Calculated properties

Y2Sc4AsS5 (P1) was studied in PET-MAD-S 1.6 (machine-learned potential), where its polycrystalline transverse sound velocity equals 3.501 km s⁻¹ and its θD from elastic constants equals 431.5 K.
Ba₄SO₃ (P4̄3m, #215) was studied in BEEF-vdW, where its polycrystalline transverse sound velocity equals 1.153 km s⁻¹ and its θD from elastic constants equals 125.0 K.